Computed values

We ran PET-OMat-S (machine-learned potential) on the Co2LaAs2 (101) surface (I4/mmm, tetragonal) (11.4 Å film) and found that its surface energy γ is 0.9 J m-2.

We ran DFT (PBE) on the (11-20) surface of NiPt (R-3m) (6.8 Å film) and found that its surface energy γ is 2.0 J m-2.

When the MgSnO2 (010) surface (P21/m, monoclinic) (7.0 Å film) is calculated with PBE+D3(BJ) (remark: doubtful: it includes the strain energy of another functional's geometry), the surface energy γ is 1.0 J m-2.

When the (11-20) surface of CoAg (P-6m2) (7.9 Å film) is calculated with DFT (LDA), the surface energy γ is 1.3 J m-2.

When the (11-20) surface of SnGeSSe (R3m) (4.0 Å film) is calculated with r2SCAN+rVV10 (remark: doubtful: it includes the strain energy of another functional's geometry), the surface energy γ is 0.3 J m-2.

When the NiPdCo (11-20) surface (P3m1, trigonal) (3.9 Å film) is calculated with DFT (PBEsol), the surface energy γ is 2.2 J m-2.

We ran PET-OMat-S (machine-learned potential) on the (10-11) surface of IrPd (R-3m) (7.1 Å film) and found that its surface energy γ is 1.9 J m-2.

When the ordered In0.5Ga0.5Sb0.5As0.5 (11-20) surface (R3m, rhombohedral) (10.8 Å film) is calculated with DFT (PBEsol), the surface energy γ is 0.6 J m-2.

We ran DFT (LDA) on the InAlO3 (11-20) surface (R3c, rhombohedral) (7.7 Å film) (remark: doubtful: it includes the strain energy of another functional's geometry) and found that its surface energy γ is 1.6 J m-2.

We ran SevenNet-0 (machine-learned potential) on the NiCeAs (11-20) surface (P63/mmc, hexagonal) (6.1 Å film) and found that its surface energy γ is 1.2 J m-2.

We ran DFT (PBEsol) on the (100) surface of CoPd (Pmmn) (5.3 Å film) and found that its surface energy γ is 2.1 J m-2.

When the Nb2TaC3 (001) surface (Immm, orthorhombic) (19.0 Å film) is calculated with PET-MAD-S 1.6 (machine-learned potential), the surface energy γ is 3.3 J m-2.

We ran vdW-DF-cx on the Cu2Ni (111) surface (Fm-3m, cubic) (19.0 Å film) (remark: doubtful: it includes the strain energy of another functional's geometry) and found that its surface energy γ is 1.3 J m-2.

We ran PET-OMAD-S (machine-learned potential) on the (11-20) surface of InGaPAs (R3m) (6.2 Å film) and found that its surface energy γ is 0.6 J m-2.

When the ZnGeN2 (010) surface (P21/c, monoclinic) (9.6 Å film) is calculated with DFT (PBEsol), the surface energy γ is 1.4 J m-2.

We ran Buckingham (force field) on the (001) surface of rutile TiO2 (P42/mnm) (11.7 Å film) and found that its surface energy γ is 2.4 J m-2. In the lab, TiO2 (rutile, P42/mnm) shows a mean surface energy of 2.2 J/m² (surface enthalpy).

We ran PET-OMat-S (machine-learned potential) on the orthorhombic Ni3Sb (100) surface (8.6 Å film) and found that its surface energy γ is 1.2 J m-2.

We ran MACE-MPA-0 (machine-learned potential) on the chalcopyrite SnCdP2 (110) surface (I-42d, tetragonal) (4.2 Å film) and found that its surface energy γ is 0.5 J m-2.

We ran MACE-MPA-0 (machine-learned potential) on the NiRuTa4 (100) surface (I422, tetragonal) (9.4 Å film) and found that its surface energy γ is 2.5 J m-2.

We ran rev-vdW-DF2 on the (001) surface of MgCuAs (P4/nmm) (6.2 Å film) (remark: doubtful: it includes the strain energy of another functional's geometry) and found that its surface energy γ is 0.7 J m-2.

We ran RPBE on the ordered K0.5Na0.5Au (110) surface (P4/mmm, tetragonal) (5.3 Å film) and found that its surface energy γ is 0.3 J m-2.

We ran r2SCAN+rVV10 on the O3-type CrNaS2 (11-20) surface (3.5 Å film) (remark: doubtful: it includes the strain energy of another functional's geometry) and found that its surface energy γ is 0.8 J m-2.

When the MoGeSi (110) surface (I4mm, tetragonal) (7.0 Å film) is calculated with PET-OMat-S (machine-learned potential), the surface energy γ is 1.7 J m-2.

We ran PET-OMat-S (machine-learned potential) on the ordered Na0.75Li0.25I (10-10) surface (R-3m, rhombohedral) (3.9 Å film) and found that its surface energy γ is 0.2 J m-2.